Calculated properties

bare TiN(100), one impact of a neutral 25 eV F atom, incident along the normal, on a line that passes 1.08 Å from N at the top and 1.12 Å from Ti 0.2 Å below the top, slab at 0 K, at the moment of the greatest force on the projectile by PBEsol on r2SCAN geometries (remark: not checked against measurements; one trajectory, not a mean) => E_pot relative to the resting slab plus the isolated projectile 10.14 eV
β-Ga2O3, nearest-neighbor Be(Ga)–Ge(Ga) pair, most stable geometry for each charge state by DFT-HSE06 (remark: the supercell may bias an open shell's anisotropy; not checked against measurements) => dE_f/dε_∥ ((001) biaxial strain, tension positive, charge state +1, E_F = E_VBM) 148 meV/%, strain coefficient of the formation energy for uniaxial stress along [100], tension positive, charge state q = +1, E_F = VBM 22 meV/%
a free-standing (010) film of 6 cation layers cut from polar orthorhombic (Pca21) Hf0.5Zr0.5O2, polar axis c, Hf and Zr in alternate planes, 2×1 cell, bare, doped with 2 Y for Hf and 1 O vacancy per 53 Å² cell, dopants in the second cation layer by r2SCAN+rVV10 (remark: this method missed its lab check; includes a move of the O vacancy to the surface; includes a rearrangement of a face with the dopants in the middle) => yttrium segregation energy with respect to the slab center (negative values favor segregation) 0.107 eV per Y
zircon (ZrSiO4), nearest-neighbor La(Zr)–H(i) pair, charge +2, spin 1, about C1 symmetry, nucleus: Si with 4 O at 1.60 to 1.64 Å, 1.64 Å from the atom with the most spin by r2SCAN on HSE06 geometries (remark: the defect's images may have set the spin's place) => atomic spin population (Voronoi partitioning) -0.014 electrons
alpha-quartz GeO2 [P3_121, trigonal], nearest-neighbor F(O)–Si(Ge) pair, charge +1, C1 symmetry, local vibrational mode: the 3rd highest of 9 by PBEsol at r2SCAN's lattice (remark: its lab check passed, but had no case like this; may lie within the host's longitudinal optical band) => harmonic vibrational frequency 996 cm^-1
polar orthorhombic (Pca21) ZrO2 with uncompensated vacancies on 3.12% of the O sites, (111) film at 0% biaxial strain, Zr32O62 cell, uniform polarization reversal with the polar and spacer layers swapping roles by DFT-PBEsol (remark: not checked against measurements) => energy barrier for polarization reversal 45.0 meV per formula unit, ΔE(reversed − initial), same dopant site occupancy 13.0 meV per formula unit, P_s along c (ΔP/2) 56.1 μC cm⁻²
fluorinated hexagonal wurtzite (P6_3mc) ZnO(10-10) with 11.9 F/nm², ligand transfer F* + SiHCl3 → Cl* + SiHFCl2, which hands Cl to a top Zn atom (originally bonded to 4 F and 1 O), simulation cell with a 1.34 nm² cross-section parallel to the surface by r2SCAN+rVV10 (remark: the saddle covers only a later part of the step; the surface is metastable, as it has a lower form) => ZPE correction to the activation energy from the adsorbed state 0.04 eV, zero-point energy correction to the transition-state energy, relative to the separated reactants 0.05 eV
a-Ga-Zn-O (cation ratio Ga:Zn = 5:1), O atom (bonded to 3 Ga; 3.92 Å from the defect) at an O vacancy (charge +2; the missing O was bonded to 4 Ga; nearest metals Ga at 2.0 Å, Ga at 2.1 Å, Ga at 2.3 Å, Ga at 2.4 Å and Ga at 3.6 Å) by HSE06 on r2SCAN geometries (remark: such values missed their lab check; a learned potential made the glass) => ¹⁷O quadrupolar coupling constant C_Q 5.53 MHz
gaseous Mo(O2CH)3, name: tris(formato)molybdenum by binary-encounter-Bethe (BEB) theory on G0W0 levels//ωB97X-D3(BJ) (remark: not checked against measurements) => peak value of the total electron ionisation cross-section Q_ion 20.1 Å², E(σ_max) for electron-impact ionization 92 eV
hexagonal 2H-MoSe2 (P63/mmc) with Mo sites 4.17% occupied by Sn (6.7×10²⁰ dopants/cm³), neutral dopants periodically arranged in the layered bulk, cell fixed to the undoped r2SCAN+rVV10 one, spin-orbit interaction omitted by r2SCAN on r2SCAN+rVV10 geometries (remark: not checked against measurements; one dopant per cell can't show mixed charge states) => free carriers per dopant in the host bands 0.00
TiN(001)/a-SiO2/TiN(001) MIM structure with 1.7 added oxygen atoms per nm², N atom (bonded to 6 Ti at 2.06 to 2.19 Å; 2.0 Å from the defect's centre; 4.2 Å into the electrode from the electrode's other outer plane) at interstitial H (3.2 Å into the electrode from the electrode's outer plane) in a stack by LAK ΔSCF on r2SCAN geometries (remark: atoms' shifts narrowly missed their lab check; one small model of the interface) => N 1s CEBE (zero at E_F, scale calibrated to one measured line) 396.94 eV, N 1s CLS vs. the average BE in the defect-free electrode interior -0.23 eV
a-In-Zn-O (cation ratio In:Zn = 1:5), In atom (bonded to 5 O at 2.08 to 2.28 Å), melt-quench model no. 3, without defects by LAK on r2SCAN geometries (remark: such values missed their lab check, which had only other elements; a learned potential made the glass) => quadrupole coupling constant C_Q of ¹¹⁵In 347 MHz
HfO2 [Pca2_1, orthorhombic], Sr(Hf), spin magnetic moments of 0 and 1 μB in charge states 0 and -1, respectively by DFT-HSE06 (remark: a lower electronic state was found; one charge is never the lowest (negative U); such values missed their lab check) => reorganization energy in charge state 0, from the optimized geometry of charge state -1 2.14 eV, mean number of phonons emitted (Huang–Rhys factor) on relaxing in charge state 0 from the charge -1 geometry 59, effective harmonic phonon energy of the q = 0 potential energy curve in the 0/-1 configuration coordinate diagram 33 meV, effective harmonic phonon energy of the q = -1 potential energy curve in the 0/-1 configuration coordinate diagram 24 meV
As-doped wurtzite GaN (4.17% anion substitution), no external stress, supercell composition Ga48N46As2, one polar domain by DFT-PBEsol (remark: not checked against measurements) => elastic stiffness constant C11 325 GPa, elastic stiffness constant C12 122 GPa, elastic stiffness constant C13 88 GPa, elastic stiffness constant C33 363 GPa, elastic stiffness constant C44 86 GPa
low quartz (SiO2), nearest-neighbor B(Si)–S(O) pair, charge +2, spin 1/2, about C1 symmetry, nucleus: Si with 3 O at 1.58 to 1.60 Å and 1 S at 2.36 Å, 2.36 Å from the atom with the most spin by DFT-HSE06 => atomic spin population (Voronoi partitioning) -0.001 electrons, spin-up minus spin-down s occupation in the atom's PAW sphere -0.002 electrons, integrated p spin density inside the atomic PAW sphere -0.004 electrons
Cu [Fm-3m, cubic], substitutional-interstitial V-C pair (V on the Cu site), 108-site supercell, pair separation 3.06 Å, 3 common host neighbors, C coordinated by 6 Cu by DFT-r2SCAN => local magnetic moment on V 2.16 μB, local magnetic moment on C 0.02 μB
(Gd, F)-codoped HfO2 in the antipolar Pbca structure (6.25% cation and 3.12% anion substitution, respectively), unstressed, disorder represented by a single Hf30Gd2O62F2 quasirandom cell by r2SCAN+rVV10 => V per cation 33.38 Å³
the gas-phase oxidative addition NiCl2 + HBr → NiHBrCl2 by ωB97X-D3(BJ) (remark: spin-contaminated; a species has a lower, rearranged form) => net atomic charge of Ni in the product from Hirshfeld population analysis 0.21 e
the reaction HCOOH* → HCO* + OH* on Ru(0001) precovered with 1.9 chd per nm², 1.59 nm² cell, chd: 1,3-cyclohexadiene by rev-vdW-DF2 (remark: this method missed its lab check on clean surfaces' barriers; the clean surface's cell may differ in width) => change in transition-state energy from the clean surface, with both energies relative to the gas 0.04 eV
shorted capacitor of wurtzite Al0.67Sc0.33N (0001) on Pt(111) and under Zr-ended ZrN(111), 8 cation planes thick, ordered alloy with zigzag chains of the rarer cation, fcc Pt and rock-salt ZrN strained to fit the film, abrupt single-domain model by r2SCAN+rVV10 (remark: not checked against measurements) => change in mean electron barrier of both interfaces on polarization reversal (P_up − P_down) -0.59 eV, energy per unit area for upward polarization relative to downward 2.10 J/m^2, V_TE at which both polarities are equally favorable in energy (first-order estimate) -1.00 V
MgO [Fm-3m], Fe on Mg's site, net spin 5 μB at charge +1 and 4 μB at charge 0 by HISS (remark: such values missed their lab check) => vertical transition energy for radiative electron capture, initial charge state +1 3.20 eV, vertical photoionisation energy for electron release from charge state 0 5.84 eV, classical (Franck-Condon) emission energy for radiative hole capture at charge 0 1.97 eV, E_opt (vertical), hole photoionization to the valence band from charge +1 4.62 eV
bare α-Al2O3(1-102) slab, etch step *OH + *OH → *O + H2O(g) (H2O forming from OH and a neighbouring OH; once the site has reacted with 2 HCl), computational cell spanning 1.22 nm² in the surface plane by RPBE//r2SCAN+rVV10 (remark: not checked against measurements; a better way to the gas may need less) => desorption energy of the gas-phase product 1.55 eV
clean Si0.5Ge0.5(100)-p(2×2) with buckled dimers, F atom (in F3S; bonded to S; F-S 1.75 Å; one of 2 alike) of reacted SF6 (split into F3S (on Ge), F (on Ge) and 2 × F (on Si)), adsorbed at an areal density of 0.82/nm² by r2SCAN+rVV10 (remark: one random arrangement of the alloy; other products may be lower) => height along the surface normal, measured from the adsorbate-free slab's topmost heavy atom 0.8 Å
wurtzite GaN [P63mc], Mn on Ga's site next to Si on Ga's site, charge 0, spin 5/2, about Cs symmetry by r2SCAN on HSE06 geometries => spin population summed over all Ga atoms 0.12 electrons, spin population summed over all Mn atoms 4.49 electrons, spin population summed over all N atoms 0.38 electrons, spin population summed over all Si atoms 0.01 electrons